Calculated properties

We ran r2SCAN+rVV10 with the gap of HSE06, with independent particles on monoclinic Pd₂Bi₅Ge₃Sb₅O₃₀ (No. 5) and found that its imaginary part of the film's refractive index at 193 nm is 1.16 and its film refractive index at 193 nm is 2.20.
We ran r2SCAN on cubic FeHfSb (No. 216) and found that its highest magnetic moment on any atom is 1.52 Bohr magnetons, its saturation magnetization is 0.20 T, its spin polarization ratio at the Fermi energy (absolute value) is 100 % and its energy by which FM order is favored over the best competing order is 23 meV per magnetic atom.